Calculated properties

a-Ga-Zn-O (cation ratio Ga:Zn = 1:5), O atom (of a hydroxyl; neighbours Zn at 1.94 Å (which has 4 O), Zn at 2.01 Å (4 O), Zn at 2.10 Å (4 O); H at 0.994 Å; 0.99 Å from the defect) at interstitial H (charge +1; as a hydroxyl; nearest metals Zn at 2.5 Å, Ga at 2.5 Å, Zn at 2.5 Å, Zn at 2.6 Å and Zn at 2.7 Å) | r²SCAN ΔSCF (remark: a learned potential made the glass; without the cell's charged background, about 0.2 eV higher per unit of positive charge) | O 1s core-level binding energy shift relative to the O average in the defect-free film 1.08 eV
amorphous In-Ga-Zn oxide (In:Ga:Zn = 4:1:1), O atom (neighbours Zn at 1.89 Å (which has 4 O), Zn at 1.96 Å (5 O), In at 1.98 Å (5 O); 2.5 Å from the defect) at an O vacancy with one H 3.7 Å away (charge -1; as H on metal; the missing O was bonded to 4 In; the metals nearest to the vacant site are Ga at 1.7 Å, In at 1.7 Å, In at 1.8 Å, In at 3.2 Å and Zn at 3.6 Å) | HSE06 ΔSCF on r²SCAN geometries (remark: not checked against measurements; a learned potential made the glass; it may ionize in a larger cell; metals trap two of the electrons, and in HSE06 such forms are almost never as stable as charge +1; without the cell's charged background, about 0.2 eV higher per unit of positive charge) | O 1s core-level binding energy shift relative to the O average in the defect-free film -0.76 eV
a-In–Ga–Zn–O with cation ratio In:Ga:Zn = 1:4:1, O atom (neighbours Ga at 1.90 Å (which has 4 O), Zn at 1.99 Å (5 O), Ga at 2.00 Å (3 O); 2.53 Å from the defect) at an O vacancy (charge 0; the missing O was bonded to 3 Ga; nearest metals Ga at 2.2 Å, Ga at 2.3 Å, Ga at 2.3 Å, Zn at 2.8 Å and Ga at 3.1 Å) | HSE06 ΔSCF on r²SCAN geometries (remark: not checked against measurements; a learned potential made the glass; includes a lasting rearrangement of the glass) | O 1s core-level binding energy shift relative to the O average in the defect-free film -0.66 eV
α-Al$_{2}$O$_{3}$ [#167], $\mathrm{Ca_{Al}}$-$\mathrm{Zr_{Al}}$ pair, charge 0, atom: O with 2 Al at 1.84 to 1.86 Å, 1 Zr at 2.08 Å and 1 Ca at 2.36 Å, 2.1 Å from the defect | r²SCAN ΔSCF (remark: such values missed their lab check) | O 1s core-level binding energy shift from the defect-free crystal -0.46 eV | O 1s BE shift due to initial-state effects, relative to the perfect lattice -0.15 eV | final-state relaxation contribution to the O 1s BE shift from the perfect-lattice value -0.31 eV
hydroxylated anatase TiO2(001), with 4.7 terminal OH per nm², O atom (in C9H21O6Ti; bonded to C and Ti; accepting an H bond from O; one of 3 alike) of the adsorbed product of the step O-Ti(OiPr)3* + O3 → O-Ti(OiPr)2(OCMe2-OOOH)* (earlier: Ti(OiPr)4 binds at O-H and loses OiPr as iPrOH), coverage 0.78 per nm² | PBEsol ΔSCF on r²SCAN+rVV10 geometries (remark: not checked against measurements; the real surface's full reconstruction is left out; the product may have lower forms) | core-electron binding-energy shift of O 1s relative to O bonded to C and Ti in Ti(OiPr)4 vapour -0.08 eV
HfO$_{2}$-on-SiO$_{2}$ dielectric stack on the (001) surface of silicon, O atom (bonded to 3 Hf at 1.98 to 2.20 Å; 2.8 Å from the defect's centre; 4.6 Å into the amorphous HfO2 from the SiO2/HfO2 interface nearest the channel's upper face) at an O vacancy (charge 0; 3.5 Å into the amorphous HfO2 from the SiO2/HfO2 interface nearest the channel's upper face) in a stack | PBEsol ΔSCF on HSE06 geometries (remark: atoms' shifts narrowly missed their lab check; one small model of the interface; a final state kept from drawing electrons into an empty level; includes this model's interface dipole) | ΔE$_{B}$(O 1s) relative to the average inside the defect-free amorphous SiO$_{2}$ on the upper channel surface -1.88 eV | initial-state component of the O 1s BE shift with respect to the mean line in the undefected amorphous SiO$_{2}$ on the channel's upper face -0.39 eV | ΔE$_{FS}$(O 1s) relative to the mean line in defect-free amorphous SiO$_{2}$ on the channel's upper face -1.49 eV
SnO$_{2}$(110) (rutile, clean surface), O atom (in CHO2; bonded to C, and to Sn of the surface; one of 2 alike) of reacted HCOOH (split into CHO2 (on Sn) and H (on O)), adsorption density 0.78 nm⁻² | r²SCAN ΔSCF on r²SCAN+rVV10 geometries (remark: not checked against measurements; other products may be lower) | O 1s core-level shift (CLS) from the line of O bound to C in gas-phase HCOOH 0.02 eV | O 1s BE shift, initial-state part (reference: O bonded to C in gas-phase HCOOH) 2.15 eV | O 1s core-level shift minus its initial-state part, relative to O bonded to C in gas-phase HCOOH -2.13 eV
a-In–Ga–Zn–O with cation ratio In:Ga:Zn = 2:1:3, O atom (of a hydroxyl; neighbours Ga at 2.04 Å (which has 5 O), Zn at 2.17 Å (6 O), In at 2.36 Å (5 O); H at 0.972 Å; 0.97 Å from the defect) at interstitial H (charge +1; as a hydroxyl; nearest metals Ga at 2.5 Å, In at 2.5 Å, Ga at 2.8 Å, Zn at 2.9 Å and In at 2.9 Å) | HSE06 ΔSCF on r²SCAN geometries (remark: a learned potential made the glass; without the cell's charged background, about 0.2 eV higher per unit of positive charge) | O 1s core-level binding energy shift relative to the O average in the defect-free film 1.59 eV
a-Ga-Zn-O (cation ratio Ga:Zn = 1:2), O atom (neighbours Ga at 1.86 Å (which has 4 O), Zn at 2.01 Å (3 O), Zn at 2.05 Å (4 O), Zn at 2.15 Å (4 O); 2.57 Å from the defect) at an O vacancy with one H 3.9 Å away (charge -1; as H on metal; the missing O was bonded to 1 Ga and 3 Zn; the metals nearest to the vacant site are Zn at 1.5 Å, Zn at 1.6 Å, Zn at 1.8 Å, Zn at 2.0 Å and Zn at 3.3 Å) | r²SCAN ΔSCF (remark: not checked against measurements; a learned potential made the glass; metals trap two of the electrons, and in HSE06 such forms are almost never as stable as charge +1; without the cell's charged background, about 0.2 eV higher per unit of positive charge) | O 1s core-level binding energy shift relative to the O average in the defect-free film 0.15 eV
SiO$_{2}$ on (001)-oriented Si with 1.5% compressive biaxial strain applied, O atom (bonded to 2 Si at 1.61 to 1.67 Å with an angle of 135°; 3.3 Å from the defect's centre; 0.8 Å into the amorphous SiO2 from the interface) at a Si dangling bond (backed by three Si) (charge -1; 0.5 Å into the Si from the interface) in a stack | HSE06 ΔSCF (remark: atoms' shifts narrowly missed their lab check; one small model of the interface) | ΔE$_{B}$(O 1s) referenced to the average line position inside the a-SiO$_{2}$ layer without the defect -1.73 eV
hydroxylated bixbyite Y$_{2}$O$_{3}$(111) surface with 3.1 bridging OH groups per nm², O atom (in CHO2; bonded to C, and to 2 Y of the surface) of reacted HCOOH (split into CHO2 (on Y) and H (on O)), adsorption density 0.52 nm⁻² | HSE06 ΔSCF on r²SCAN+rVV10 geometries (remark: not checked against measurements; other products may be lower) | O 1s core-level shift (CLS) from the line of O bound to C in gas-phase HCOOH -2.82 eV
amorphous SiO$_{2}$ on single-layer MoS$_{2}$, O atom (bonded to 1 H at 1.38 Å and 1 Si at 1.55 Å with an angle of 134°; 0.0 Å from the defect's centre; 1.5 Å into the amorphous SiO2 from the interface) at an O dangling bond (backed by one Si) (charge -1; 1.5 Å into the amorphous SiO2 from the interface) in a stack | HSE06 ΔSCF on HSE06+D3(BJ) geometries (remark: atoms' shifts narrowly missed their lab check; one small model of the interface) | ΔE$_{B}$(O 1s) referenced to the average line position inside the a-SiO$_{2}$ layer without the defect -4.21 eV
bare, unpassivated (001) surface of the monoclinic polymorph of ZrO$_{2}$, O atom (in ClMoO2; bonded to Mo, and to Zr of the surface; O-Mo 1.77 Å, O-surface Zr 2.20 Å) of reacted MoO2Cl2 (split into ClMoO2 (on O and Zr) and Cl (on Zr)), adsorption density 0.93 nm⁻² | PBEsol ΔSCF on r²SCAN+rVV10 geometries (remark: not checked against measurements; the surface is metastable, as it has a lower form; other products may be lower) | O 1s core-level shift (CLS) from the line of O bound to Mo in gas-phase MoO$_{2}$Cl$_{2}$ -2.19 eV
TaN(001)/monoclinic HfO$_{2}$(001)/TaN(001), O atom (bonded to 4 Hf at 2.12 to 2.21 Å; 2.6 Å from the defect's centre; 4.6 Å into the monoclinic HfO2(001) from the electrode's outer plane) at an O vacancy (2.0 Å into the monoclinic HfO2(001) from the electrode's outer plane) in a stack | LAK ΔSCF on r²SCAN geometries (remark: atoms' shifts narrowly missed their lab check; one small model of the interface; the stack has a lower, rebuilt form; atoms move off their sites; the shift's zero is unsure by a few tenths of an eV) | O 1s BE shift (zero at the mean line of defect-free monoclinic HfO$_{2}$(001), 3–5.5 Å from the metal) 0.62 eV
SiO$_{2}$(101) (α-cristobalite, single SiOH: 4.9 nm⁻²), O atom (in C4H12NOSi; bonded to H and Si; accepting an H bond from O, donating an H bond to O) of the adsorbed product of the step O-SiH2(NHtBu)* + OH → O-SiH(NHtBu)(OH)* + H (earlier: SiH2(NHtBu)2 binds at O-H and loses NHtBu as tBuNH2), adsorption density 0.61 nm⁻² | r²SCAN ΔSCF on r²SCAN+rVV10 geometries (remark: not checked against measurements; the product may have lower forms) | O 1s binding energy shift relative to O bonded to 2 H in gas-phase H$_{2}$O -1.88 eV | initial-state component of the O 1s binding energy shift with respect to O coordinated by 2 H atoms in gaseous H$_{2}$O 0.37 eV | screening contribution to the O 1s binding energy shift with respect to O bound to 2 H atoms in gaseous H$_{2}$O -2.25 eV
a-ZrO$_{2}$/a-Al$_{2}$O$_{3}$ stack, O atom (bonded to 2 Al at 1.79 to 1.98 Å and 1 Zr at 2.04 Å; 4.8 Å from the defect's centre; 0.2 Å into the amorphous Al2O3 from the interface) at an O vacancy (charge 0; 0.9 Å into the amorphous Al2O3 from the interface) in a stack | r²SCAN ΔSCF on HSE06 geometries (remark: atoms' shifts narrowly missed their lab check; one small model of the interface; includes a wider rearrangement of the stack) | change in the same atom's O 1s binding energy on introducing the defect 0.14 eV